Relaxed structures from a DFT study of the reaction O-H* + Ta(NMe2)5 → O-Ta(NMe2)4* + HNMe2 (first ligand exchange) on amorphous InGaZnO4 with 6.9 OH per nm²

They can include metastable forms and reference structures, such as a clean host or a free molecule. Learned potentials proposed many of the starting structures, and made any amorphous part.

A slab (C10Ga12H44In12N5O55TaZn12), relaxed in r2SCAN+rVV10 with the first 49 atoms held:
151
Lattice="10.829 0 0 0.3179 10.7511 0 0 0 30" pbc="T T F"
H 6.159 1.301 6.038
H 9.985 6.903 6
O 6.706 1.677 6.732
H 1.831 8.44 6.737
O 10.09 6.826 6.95
O 8.868 9.608 7.05
H 6.772 5.285 7.134
O 2.513 8.651 7.381
H 3.297 10.146 7.561
Zn 3.717 7.121 7.902
Zn 6.086 3.032 8.03
O 6.423 4.947 7.963
O 2.601 5.678 8.016
In 7.698 0.346 8.124
Zn 0.766 6.134 8.088
Ga 9.493 8.29 8.071
O 3.888 10.652 8.162
O 5.386 7.717 8.442
O 4.489 2.702 9.114
O 0.259 7.92 9.051
O 1.716 3.176 9.243
Zn 1.709 9.127 9.236
Ga 4.83 9.322 9.173
O 7.258 2.042 9.269
In 2.622 1.39 9.402
H 9.552 5.044 9.396
O 10.501 5.272 9.447
O 6.345 10.305 9.376
O 8.415 7.617 9.45
In 3.377 4.463 9.578
In 6.727 6.307 9.645
O 9.246 10.389 9.787
O 0.994 0.127 9.881
O 3.435 8.629 10.243
In 5.629 1.426 10.6
O 8.09 4.944 10.619
O 4.987 5.459 10.582
Ga 10.218 0.599 10.681
O 9.913 2.411 10.734
Zn 8.079 2.971 10.749
In 10.23 7.105 10.838
In 7.68 9.351 10.783
In 0.573 3.853 10.89
O 3.678 0.929 11.12
O 2.184 5.177 11.183
Zn 4.381 7.154 11.381
O 6.287 7.765 11.385
O 6.467 2.804 11.964
Zn 2.419 8.977 11.968
O 0.559 8.509 11.886
O 6.587 0.075 11.973
O 1.536 2.358 12.117
O 10.4 5.54 12.211
Zn 5.679 4.575 12.29
Ga 8.681 4.974 12.437
O 9.959 0.345 12.524
O 8.761 8.32 12.471
Ga 2.891 1.187 12.864
O 3.301 7.32 12.901
Ga 7.105 7.536 13.065
Ga 10.28 9.342 13.096
O 8.913 3.313 13.226
O 7.191 5.715 13.221
In 2.307 5.431 13.277
O 3.053 10.103 13.324
In 10.752 2.181 13.45
In 6.546 1.262 13.598
O 4.263 4.613 13.649
O 4.45 1.645 13.873
O 6.013 8.446 14.198
Zn 4.101 8.608 14.157
O 1.627 1.327 14.451
O 0.962 4.067 14.523
Ga 4.727 3.24 14.745
O 1.351 6.59 14.837
O 10.793 9.619 14.847
O 6.599 2.952 14.979
Ga 8.406 3.367 15.037
O 7.423 0.031 15.07
Zn 1.897 10.286 15.196
H 1.883 7.275 15.297
O 9.747 2.115 15.45
O 9.126 4.945 15.612
Ga 6.953 9.209 15.597
O 8.314 7.977 15.74
O 2.92 8.683 15.741
Zn 9.213 0.32 15.754
Ga 0.244 5.358 15.76
In 1.503 2.551 16.093
O 3.615 3.183 16.249
Zn 10.277 8.469 16.316
H 3.466 8.81 16.529
Ga 8.559 6.381 16.624
H 3.651 3.973 16.805
O 5.7 9.271 16.919
O 1.437 0.671 17.016
O 10.375 6.699 16.974
O 1.014 4.284 17.179
H 5.682 10.116 17.379
O 10.017 10.115 17.396
H 0.656 0.424 17.533
H 7.814 2.917 17.487
H 6.331 3.904 17.468
H 4.218 5.894 17.457
O 7.215 6.085 17.809
H 6.662 6.881 17.814
H 6.293 2.226 18.047
C 6.878 3.161 18.044
H 0.558 4.339 18.026
H 9.375 10.055 18.11
H 4.717 7.297 18.411
C 4.223 6.325 18.482
H 4.03 3.641 18.742
H 3.169 6.496 18.747
H 7.395 9.113 18.739
H 9.504 4.249 19.01
H 8.648 7.917 19.169
H 10.624 5.612 19.304
N 7.162 3.63 19.367
N 4.886 5.466 19.43
H 8.66 2.153 19.647
C 7.796 8.483 19.553
C 4.111 4.261 19.651
C 9.924 4.904 19.779
H 3.085 4.499 19.972
H 5.29 9.091 19.99
C 7.77 2.577 20.148
Ta 6.838 5.532 20.106
N 6.787 7.595 20.082
H 7.067 1.742 20.301
H 8.172 9.167 20.332
H 4.573 3.635 20.415
H 10.51 4.283 20.478
N 8.866 5.618 20.45
C 5.723 8.362 20.695
H 10.135 7.252 20.926
H 4.917 7.711 21.032
H 8.083 2.937 21.127
C 9.445 6.544 21.408
H 6.088 8.933 21.564
H 4.322 5.711 21.847
H 8.664 7.113 21.913
N 6.343 5.149 22.003
H 10.026 6.007 22.172
H 8.247 4.507 22.63
C 5.036 5.379 22.596
C 7.248 4.66 23.03
H 4.652 4.461 23.062
H 6.888 3.707 23.446
H 5.094 6.142 23.386
H 7.315 5.371 23.865

A slab (C10Ga12H44In12N5O55TaZn12), relaxed in r2SCAN+rVV10 with the first 49 atoms held:
151
Lattice="10.829 0 0 0.3179 10.7511 0 0 0 30" pbc="T T F"
H 6.159 1.301 6.038
H 9.985 6.903 6
O 6.706 1.677 6.732
H 1.831 8.44 6.737
O 10.09 6.826 6.95
O 8.868 9.608 7.05
H 6.772 5.285 7.134
O 2.513 8.651 7.381
H 3.297 10.146 7.561
Zn 3.717 7.121 7.902
Zn 6.086 3.032 8.03
O 6.423 4.947 7.963
O 2.601 5.678 8.016
In 7.698 0.346 8.124
Zn 0.766 6.134 8.088
Ga 9.493 8.29 8.071
O 3.888 10.652 8.162
O 5.386 7.717 8.442
O 4.489 2.702 9.114
O 0.259 7.92 9.051
O 1.716 3.176 9.243
Zn 1.709 9.127 9.236
Ga 4.83 9.322 9.173
O 7.258 2.042 9.269
In 2.622 1.39 9.402
H 9.552 5.044 9.396
O 10.501 5.272 9.447
O 6.345 10.305 9.376
O 8.415 7.617 9.45
In 3.377 4.463 9.578
In 6.727 6.307 9.645
O 9.246 10.389 9.787
O 0.994 0.127 9.881
O 3.435 8.629 10.243
In 5.629 1.426 10.6
O 8.09 4.944 10.619
O 4.987 5.459 10.582
Ga 10.218 0.599 10.681
O 9.913 2.411 10.734
Zn 8.079 2.971 10.749
In 10.23 7.105 10.838
In 7.68 9.351 10.783
In 0.573 3.853 10.89
O 3.678 0.929 11.12
O 2.184 5.177 11.183
Zn 4.381 7.154 11.381
O 6.287 7.765 11.385
O 6.467 2.804 11.964
Zn 2.419 8.977 11.968
O 0.558 8.509 11.887
O 6.587 0.075 11.972
O 1.537 2.358 12.118
O 10.4 5.54 12.211
Zn 5.678 4.574 12.291
Ga 8.681 4.975 12.437
O 9.959 0.346 12.524
O 8.761 8.32 12.472
Ga 2.891 1.186 12.864
O 3.301 7.32 12.901
Ga 7.104 7.536 13.065
Ga 10.279 9.343 13.096
O 8.914 3.314 13.226
O 7.19 5.715 13.221
In 2.308 5.43 13.277
O 3.052 10.103 13.324
In 10.753 2.181 13.45
In 6.548 1.263 13.596
O 4.263 4.611 13.651
O 4.452 1.645 13.87
O 6.013 8.445 14.201
Zn 4.101 8.61 14.158
O 1.628 1.327 14.452
O 0.962 4.066 14.524
Ga 4.727 3.237 14.746
O 1.354 6.588 14.838
O 10.792 9.618 14.847
O 6.6 2.954 14.977
Ga 8.407 3.368 15.036
O 7.423 0.031 15.069
Zn 1.895 10.288 15.197
H 1.883 7.278 15.296
O 9.747 2.115 15.45
O 9.127 4.947 15.613
Ga 6.951 9.211 15.6
O 2.918 8.684 15.741
Zn 9.212 0.321 15.754
Ga 0.245 5.359 15.762
O 8.311 7.98 15.75
In 1.503 2.551 16.094
O 3.619 3.17 16.253
Zn 10.275 8.471 16.317
H 3.462 8.81 16.531
Ga 8.56 6.381 16.626
H 3.667 3.95 16.823
O 5.702 9.283 16.925
O 1.431 0.671 17.017
O 10.377 6.7 16.974
O 1.014 4.283 17.18
H 5.657 10.148 17.345
O 10.015 10.116 17.398
H 0.648 0.423 17.531
H 7.816 2.907 17.485
H 6.337 3.9 17.472
H 4.233 5.863 17.454
O 7.22 6.082 17.815
H 6.667 6.878 17.821
C 6.886 3.158 18.047
H 0.557 4.338 18.027
H 6.298 2.225 18.06
H 9.367 10.052 18.106
H 4.723 7.276 18.398
C 4.233 6.303 18.475
H 4.035 3.632 18.744
H 3.178 6.473 18.735
H 7.387 9.103 18.729
H 9.521 4.269 19.012
H 8.648 7.923 19.179
H 10.638 5.632 19.319
N 7.182 3.632 19.366
N 4.897 5.453 19.43
H 8.694 2.167 19.629
C 7.788 8.484 19.552
C 4.126 4.247 19.655
C 9.938 4.92 19.786
H 3.104 4.481 19.989
H 5.28 9.081 19.973
C 7.808 2.585 20.141
Ta 6.847 5.53 20.109
N 6.783 7.592 20.082
H 7.114 1.745 20.306
H 8.153 9.178 20.327
H 4.598 3.617 20.409
H 10.521 4.297 20.486
N 8.873 5.628 20.456
C 5.71 8.356 20.684
H 10.131 7.269 20.94
H 4.906 7.701 21.017
H 8.132 2.949 21.115
C 9.444 6.555 21.418
H 6.066 8.93 21.554
H 4.332 5.708 21.852
H 8.657 7.117 21.922
N 6.354 5.145 22.007
H 10.026 6.019 22.182
H 8.259 4.506 22.632
C 5.047 5.374 22.601
C 7.259 4.653 23.032
H 4.663 4.454 23.064
H 6.902 3.698 23.441
H 5.105 6.134 23.392
H 7.324 5.361 23.871

A slab (C10Ga12H44In12N5O55TaZn12), relaxed in r2SCAN+rVV10 with the first 49 atoms held:
151
Lattice="10.829 0 0 0.3179 10.7511 0 0 0 30" pbc="T T F"
H 6.159 1.301 6.038
H 9.985 6.903 6
O 6.706 1.677 6.732
H 1.831 8.44 6.737
O 10.09 6.826 6.95
O 8.868 9.608 7.05
H 6.772 5.285 7.134
O 2.513 8.651 7.381
H 3.297 10.146 7.561
Zn 3.717 7.121 7.902
Zn 6.086 3.032 8.03
O 6.423 4.947 7.963
O 2.601 5.678 8.016
In 7.698 0.346 8.124
Zn 0.766 6.134 8.088
Ga 9.493 8.29 8.071
O 3.888 10.652 8.162
O 5.386 7.717 8.442
O 4.489 2.702 9.114
O 0.259 7.92 9.051
O 1.716 3.176 9.243
Zn 1.709 9.127 9.236
Ga 4.83 9.322 9.173
O 7.258 2.042 9.269
In 2.622 1.39 9.402
H 9.552 5.044 9.396
O 10.501 5.272 9.447
O 6.345 10.305 9.376
O 8.415 7.617 9.45
In 3.377 4.463 9.578
In 6.727 6.307 9.645
O 9.246 10.389 9.787
O 0.994 0.127 9.881
O 3.435 8.629 10.243
In 5.629 1.426 10.6
O 8.09 4.944 10.619
O 4.987 5.459 10.582
Ga 10.218 0.599 10.681
O 9.913 2.411 10.734
Zn 8.079 2.971 10.749
In 10.23 7.105 10.838
In 7.68 9.351 10.783
In 0.573 3.853 10.89
O 3.678 0.929 11.12
O 2.184 5.177 11.183
Zn 4.381 7.154 11.381
O 6.287 7.765 11.385
O 6.467 2.804 11.964
Zn 2.419 8.977 11.968
O 0.557 8.51 11.886
O 6.583 0.069 11.975
O 1.534 2.366 12.132
O 10.402 5.557 12.215
Zn 5.659 4.554 12.3
Ga 8.678 4.999 12.424
O 9.978 0.353 12.532
O 8.752 8.326 12.493
Ga 2.893 1.19 12.864
O 3.312 7.314 12.912
Ga 7.089 7.539 13.063
Ga 10.283 9.352 13.093
O 8.933 3.345 13.194
O 7.184 5.72 13.227
In 2.32 5.407 13.275
O 3.048 10.101 13.324
In 10.773 2.2 13.504
In 6.533 1.265 13.598
O 4.242 4.551 13.625
O 4.454 1.626 13.862
Zn 4.102 8.625 14.147
O 6.017 8.411 14.254
O 1.64 1.33 14.468
O 0.983 4.044 14.533
Ga 4.683 3.21 14.81
O 1.362 6.552 14.851
O 10.79 9.593 14.857
O 6.594 2.955 14.978
Ga 8.379 3.378 14.975
O 7.415 0.005 15.057
Zn 1.89 10.306 15.214
H 1.861 7.274 15.285
O 9.654 2.098 15.405
O 9.085 4.956 15.612
Ga 6.951 9.212 15.636
Zn 9.211 0.302 15.732
H 4.429 6.035 15.702
O 2.926 8.704 15.746
Ga 0.246 5.302 15.761
O 8.281 7.976 15.936
In 1.822 2.58 16.105
H 6.044 5.438 16.096
O 3.755 3.216 16.35
Zn 10.29 8.451 16.335
C 5.202 6.021 16.477
H 3.445 8.843 16.548
Ga 8.609 6.347 16.698
H 5.507 7.047 16.671
O 1.534 0.687 17.039
O 10.426 6.668 16.992
O 5.791 9.377 17.044
O 0.875 4.161 17.164
H 5.588 10.303 17.214
H 7.034 1.936 17.292
H 2.759 6.24 17.305
H 4.304 4.496 17.361
O 10.026 10.118 17.397
H 0.716 0.513 17.525
H 9.048 3.224 17.552
N 4.671 5.408 17.713
H 5.558 2.369 18.127
H 0.654 4.334 18.08
C 3.487 6.195 18.119
H 9.353 10.068 18.081
C 6.639 2.301 18.25
O 7.476 6.247 18.171
H 7.079 7.13 18.189
H 3.803 7.207 18.373
H 3.669 3.228 18.531
C 8.672 3.511 18.541
N 7.227 3.588 18.59
H 9.122 4.466 18.823
H 6.862 1.539 19.018
H 3.015 5.742 18.989
H 9.048 2.748 19.241
Ta 6.165 5.042 19.513
H 6.352 8.909 19.458
C 3.573 3.242 19.613
H 2.578 3.633 19.872
H 7.762 7.906 19.881
H 3.6 2.199 19.956
N 5.888 6.964 20.159
C 6.734 8.15 20.155
N 4.621 4.006 20.274
H 4.204 8.134 20.661
H 7.442 2.664 20.842
H 4.019 6.409 20.987
C 4.73 7.233 21.004
N 7.282 4.742 21.175
H 6.767 8.609 21.153
C 7.725 3.415 21.576
H 8.814 3.382 21.717
C 4.416 3.879 21.713
H 4.484 2.828 22.024
H 3.411 4.23 21.986
H 7.319 6.675 22.007
H 5.03 7.41 22.049
H 5.143 4.459 22.275
C 7.597 5.657 22.254
H 7.272 3.137 22.538
H 8.673 5.633 22.477
H 7.081 5.373 23.186

A slab (C10Ga12H44In12N5O55TaZn12), relaxed in r2SCAN+rVV10 with the first 49 atoms held:
151
Lattice="10.829 0 0 0.3179 10.7511 0 0 0 30" pbc="T T F"
H 6.159 1.301 6.038
H 9.985 6.903 6
O 6.706 1.677 6.732
H 1.832 8.44 6.737
O 10.09 6.826 6.95
O 8.868 9.608 7.05
H 6.772 5.285 7.134
O 2.513 8.651 7.381
H 3.297 10.146 7.561
Zn 3.717 7.121 7.902
Zn 6.086 3.032 8.03
O 6.423 4.947 7.963
O 2.601 5.678 8.016
In 7.698 0.346 8.124
Zn 0.766 6.134 8.088
Ga 9.493 8.29 8.071
O 3.888 10.652 8.162
O 5.386 7.717 8.442
O 4.489 2.702 9.114
O 0.259 7.92 9.051
O 1.716 3.176 9.243
Zn 1.709 9.127 9.236
Ga 4.83 9.322 9.173
O 7.258 2.042 9.269
In 2.622 1.39 9.402
H 9.552 5.044 9.396
O 10.501 5.272 9.447
O 8.415 7.617 9.45
O 6.345 10.305 9.376
In 3.377 4.463 9.578
In 6.727 6.307 9.645
O 9.246 10.39 9.787
O 0.994 0.127 9.881
O 3.435 8.628 10.243
In 5.629 1.426 10.6
O 8.09 4.944 10.619
O 4.987 5.459 10.582
Ga 10.218 0.599 10.681
O 9.913 2.411 10.734
Zn 8.079 2.971 10.749
In 10.23 7.105 10.838
In 7.68 9.351 10.783
In 0.573 3.853 10.89
O 3.678 0.929 11.12
O 2.184 5.177 11.183
Zn 4.381 7.154 11.381
O 6.286 7.765 11.385
O 6.467 2.804 11.964
Zn 2.419 8.978 11.968
O 0.553 8.507 11.895
O 6.583 0.074 11.973
O 1.537 2.346 12.116
O 10.403 5.542 12.209
Zn 5.677 4.575 12.281
Ga 8.685 4.984 12.437
O 9.977 0.34 12.531
O 8.749 8.319 12.493
Ga 2.895 1.186 12.864
O 3.302 7.325 12.902
Ga 7.085 7.537 13.064
Ga 10.277 9.34 13.111
O 8.915 3.288 13.16
O 7.18 5.714 13.211
In 2.312 5.443 13.274
O 3.038 10.11 13.326
In 10.768 2.178 13.464
In 6.55 1.274 13.593
O 4.267 4.621 13.643
O 4.456 1.66 13.869
O 5.988 8.416 14.215
Zn 4.072 8.618 14.177
O 1.642 1.338 14.473
O 1.021 4.07 14.501
Ga 4.735 3.256 14.744
O 1.295 6.622 14.804
O 10.748 9.599 14.88
O 7.417 0.02 15.041
O 6.611 2.991 14.998
Ga 8.416 3.385 14.964
Zn 1.858 10.302 15.222
H 1.819 7.297 15.288
O 9.705 2.127 15.427
O 9.133 5.029 15.359
Ga 6.869 9.251 15.612
Ga 0.205 5.364 15.689
O 2.87 8.693 15.747
Zn 9.193 0.332 15.754
O 8.176 7.998 15.935
In 1.637 2.597 16.097
O 3.718 3.2 16.298
Zn 10.174 8.469 16.372
H 3.429 8.848 16.522
Ga 8.491 6.309 16.555
H 3.552 5.804 16.727
O 5.529 9.554 16.807
H 6.527 5.023 16.944
O 1.468 0.716 17.027
H 4.08 3.759 17.041
O 10.28 6.663 16.957
H 5.463 10.485 17.043
O 0.846 4.242 17.116
H 5.022 6.702 17.162
O 9.972 10.139 17.415
H 5.838 2.79 17.529
O 7.224 5.383 17.51
H 0.696 0.513 17.572
C 4.183 6.13 17.569
H 7.315 1.869 17.844
H 0.372 4.282 17.952
H 9.312 10.107 18.114
H 3.569 6.828 18.154
C 6.386 2.26 18.302
N 4.656 5 18.373
H 2.664 4.272 18.476
H 7.142 8.738 18.51
H 5.793 1.379 18.604
H 9.115 3.969 18.628
C 3.527 4.443 19.127
H 10.236 5.291 19.083
H 8.347 7.573 19.134
H 4.851 8.556 19.141
N 6.67 3.116 19.426
C 7.429 8.116 19.369
C 9.488 4.571 19.461
H 3.806 3.49 19.579
Ta 6.42 5.154 19.645
N 6.364 7.197 19.713
H 3.183 5.113 19.932
H 8.324 1.924 19.994
C 5.159 7.957 20.006
N 8.41 5.275 20.105
H 10.01 3.898 20.163
H 7.648 8.802 20.205
H 4.337 7.294 20.284
C 7.405 2.355 20.42
H 6.806 1.512 20.798
H 5.328 8.655 20.84
H 9.742 6.707 20.921
C 8.924 6.035 21.225
H 5.013 2.974 21.289
H 7.684 2.983 21.267
N 5.597 4.992 21.465
H 8.143 6.641 21.68
C 4.973 3.791 22.003
H 9.33 5.367 22.001
H 6.046 6.931 22.156
H 3.92 3.981 22.256
C 5.569 6.017 22.496
H 4.536 6.252 22.791
H 5.476 3.474 22.926
H 6.089 5.667 23.399

A slab (C8Ga12H37In12N4O55TaZn12), relaxed in r2SCAN+rVV10 with the first 49 atoms held:
141
Lattice="10.829 0 0 0.3179 10.7511 0 0 0 30" pbc="T T F"
H 6.159 1.301 6.038
H 9.985 6.903 6
O 6.706 1.677 6.732
H 1.831 8.44 6.737
O 10.09 6.826 6.95
O 8.868 9.608 7.05
H 6.772 5.285 7.134
O 2.513 8.651 7.381
H 3.297 10.146 7.561
Zn 3.717 7.121 7.902
Zn 6.086 3.032 8.03
O 6.423 4.947 7.963
O 2.601 5.678 8.016
In 7.698 0.346 8.124
Zn 0.766 6.134 8.088
Ga 9.493 8.29 8.071
O 3.888 10.652 8.162
O 5.386 7.717 8.442
O 4.489 2.702 9.114
O 0.259 7.92 9.051
O 1.716 3.176 9.243
Zn 1.709 9.127 9.236
Ga 4.83 9.322 9.173
O 7.258 2.042 9.269
In 2.622 1.39 9.402
H 9.552 5.044 9.396
O 10.501 5.272 9.447
O 6.345 10.305 9.376
O 8.415 7.617 9.45
In 3.377 4.463 9.578
In 6.727 6.307 9.645
O 9.246 10.389 9.787
O 0.994 0.127 9.881
O 3.435 8.629 10.243
In 5.629 1.426 10.6
O 8.09 4.944 10.619
O 4.987 5.459 10.582
Ga 10.218 0.599 10.681
O 9.913 2.411 10.734
Zn 8.079 2.971 10.749
In 10.23 7.105 10.838
In 7.68 9.351 10.783
In 0.573 3.853 10.89
O 3.678 0.929 11.12
O 2.184 5.177 11.183
Zn 4.381 7.154 11.381
O 6.287 7.765 11.385
O 6.467 2.804 11.964
Zn 2.419 8.977 11.968
O 0.553 8.516 11.884
O 6.567 0.062 11.976
O 1.538 2.327 12.097
O 10.392 5.541 12.2
Zn 5.665 4.559 12.287
Ga 8.675 4.986 12.429
O 9.967 0.336 12.532
O 8.753 8.318 12.487
Ga 2.892 1.199 12.879
O 3.318 7.329 12.912
Ga 7.091 7.544 13.055
Ga 10.282 9.332 13.116
O 8.915 3.307 13.181
O 7.175 5.718 13.207
In 2.326 5.435 13.259
O 3.032 10.121 13.326
In 10.762 2.178 13.439
In 6.524 1.232 13.611
O 4.291 4.635 13.69
O 4.446 1.678 13.889
Zn 4.085 8.64 14.176
O 6.004 8.38 14.253
O 0.964 4.071 14.412
O 1.615 1.366 14.499
O 1.172 6.646 14.645
Ga 4.752 3.26 14.804
O 10.737 9.569 14.891
O 6.624 2.883 15.013
Ga 8.401 3.392 14.974
O 7.753 10.699 15.028
H 1.668 7.31 15.162
Zn 1.841 10.329 15.236
H 5.91 5.914 15.34
O 9.712 2.137 15.443
O 9.08 5.053 15.448
Ga 10.973 5.351 15.58
Zn 9.211 0.318 15.718
O 2.877 8.73 15.732
Ga 6.937 9.171 15.653
O 8.244 7.888 15.943
In 1.418 2.642 16.134
O 6.2 5.629 16.216
O 3.585 3.195 16.275
Zn 10.11 8.409 16.378
Ga 7.94 6.14 16.48
H 3.405 8.849 16.532
H 3.713 3.958 16.853
H 2.657 5.869 16.908
O 1.357 0.727 17.039
O 10.722 6.732 17.03
O 5.703 9.428 16.963
O 0.642 4.321 17.105
H 5.586 10.364 17.151
O 9.904 10.111 17.406
H 0.573 0.486 17.552
H 3.613 7.04 17.822
C 3.102 6.07 17.881
H 7.82 3.749 18.143
H 3.902 5.337 18.082
H 9.212 10.109 18.072
H 9.756 2.818 18.2
N 8.403 5.782 18.324
H 6.539 4.816 18.721
Ta 0.168 5.647 18.658
C 7.617 4.619 18.772
H 6.837 7.169 18.789
H 8.477 7.842 18.82
N 2.109 6.06 18.941
C 7.882 6.957 19.055
H 0.106 1.933 19.174
C 10.152 2.706 19.208
H 0.684 8.485 19.177
N 10.702 3.951 19.699
H 7.878 4.359 19.804
H 9.353 2.328 19.862
H 7.927 6.793 20.133
H 3.301 7.353 20.106
C 11.023 8.269 20.128
C 2.767 6.397 20.19
N 10.611 6.877 20.206
H 10.155 8.938 20.221
H 3.512 5.633 20.456
H 1.402 2.986 20.788
C 0.592 3.714 20.939
H 0.89 8.53 20.938
H 2.05 6.473 21.004
H 1.033 4.63 21.328
H 9.584 5.602 21.516
C 10.025 6.598 21.498
H 10.753 3.308 21.712
H 9.244 7.328 21.748
H 10.778 6.661 22.301

A slab (C10Ga12H44In12N5O55TaZn12), relaxed in r2SCAN+rVV10 with the first 49 atoms held:
151
Lattice="10.829 0 0 0.3179 10.7511 0 0 0 30" pbc="T T F"
H 6.159 1.301 6.038
H 9.985 6.903 6
O 6.706 1.677 6.732
H 1.831 8.44 6.737
O 10.09 6.826 6.95
O 8.868 9.608 7.05
H 6.772 5.285 7.134
O 2.513 8.651 7.381
H 3.297 10.146 7.561
Zn 3.717 7.121 7.902
Zn 6.086 3.032 8.03
O 6.423 4.947 7.963
O 2.601 5.678 8.016
In 7.698 0.346 8.124
Zn 0.766 6.134 8.088
Ga 9.493 8.29 8.071
O 3.888 10.652 8.162
O 5.386 7.717 8.442
O 4.489 2.702 9.114
O 0.259 7.92 9.051
O 1.716 3.176 9.243
Zn 1.709 9.127 9.236
Ga 4.83 9.322 9.173
O 7.258 2.042 9.269
In 2.622 1.39 9.402
H 9.552 5.044 9.396
O 10.501 5.272 9.447
O 6.345 10.305 9.376
O 8.415 7.617 9.45
In 3.377 4.463 9.578
In 6.727 6.307 9.645
O 9.246 10.389 9.787
O 0.994 0.127 9.881
O 3.435 8.629 10.243
In 5.629 1.426 10.6
O 8.09 4.944 10.619
O 4.987 5.459 10.582
Ga 10.218 0.599 10.681
O 9.913 2.411 10.734
Zn 8.079 2.971 10.749
In 10.23 7.105 10.838
In 7.68 9.351 10.783
In 0.573 3.853 10.89
O 3.678 0.929 11.12
O 2.184 5.177 11.183
Zn 4.381 7.154 11.381
O 6.287 7.765 11.385
O 6.467 2.804 11.964
Zn 2.419 8.977 11.968
O 0.561 8.511 11.879
O 6.571 0.068 11.965
O 1.55 2.347 12.106
O 10.403 5.547 12.204
Zn 5.657 4.561 12.282
Ga 8.684 4.989 12.423
O 9.975 0.334 12.533
O 8.763 8.307 12.463
Ga 2.911 1.185 12.874
O 3.286 7.302 12.906
Ga 7.109 7.53 13.049
Ga 10.283 9.325 13.104
O 8.93 3.343 13.216
O 7.19 5.708 13.223
In 2.284 5.427 13.292
O 3.084 10.093 13.32
In 10.769 2.194 13.439
In 6.546 1.246 13.596
O 4.292 4.641 13.691
O 4.462 1.687 13.89
O 6.007 8.367 14.219
Zn 4.095 8.589 14.171
O 1.626 1.293 14.44
O 0.957 4.068 14.467
Ga 4.808 3.277 14.79
O 1.22 6.597 14.849
O 10.767 9.507 14.873
O 7.799 10.685 14.947
O 6.662 2.881 15.013
Ga 8.441 3.4 15.018
Zn 1.858 10.251 15.198
H 6.026 5.825 15.298
H 1.753 7.28 15.307
O 9.742 2.107 15.408
Ga 6.959 9.183 15.583
Zn 9.241 0.294 15.655
O 9.12 4.994 15.695
O 2.899 8.662 15.742
Ga 0.207 5.314 15.807
O 8.258 7.873 15.828
In 1.585 2.542 16.058
O 6.239 5.611 16.216
O 3.693 3.171 16.29
Zn 10.127 8.342 16.372
H 3.448 8.83 16.52
Ga 7.942 6.195 16.571
H 3.725 3.976 16.822
O 5.66 9.561 16.805
H 5.58 10.511 16.935
O 1.443 0.649 16.998
O 1.011 4.204 17.117
O 10.546 6.664 17.252
O 9.924 10.091 17.308
H 0.632 0.43 17.477
H 2.038 6.726 17.464
H 8.619 3.762 17.748
H 9.751 2.433 17.964
H 0.384 4.202 17.953
H 9.344 10.126 18.072
H 6.444 7.814 18.225
H 3.13 5.585 18.274
H 8.064 8.516 18.339
C 2.498 6.475 18.413
C 9.24 3.256 18.485
N 8.018 6.392 18.535
H 1.225 8.792 18.58
H 6.053 5.61 18.744
H 3.168 7.298 18.703
C 7.413 7.736 18.726
N 10.204 4.164 19.088
H 7.328 4.452 19.121
H 8.58 2.793 19.236
C 7.043 5.493 19.197
Ta 10.329 6.342 19.26
H 0.791 2.619 19.413
N 1.503 6.245 19.444
H 0.525 10.154 19.441
C 0.742 9.084 19.513
H 7.245 7.916 19.79
N 10.349 8.322 19.769
C 0.197 3.349 19.986
H 8.98 9.925 20.059
H 6.969 5.756 20.256
H 1.467 8.946 20.329
H 0.88 3.959 20.567
H 2.915 5.202 20.611
C 9.471 9.105 20.61
H 10.407 2.77 20.684
C 2.202 6.034 20.703
H 8.692 4.233 20.976
H 2.786 6.923 20.981
H 8.688 8.49 21.046
N 9.829 5.992 21.224
H 10.026 9.579 21.431
H 1.514 5.806 21.511
C 9.051 4.889 21.762
H 10.905 7.611 22.053
H 8.181 5.264 22.321
C 10.235 6.811 22.357
H 9.645 4.294 22.471
H 9.374 7.247 22.883
H 10.764 6.189 23.094
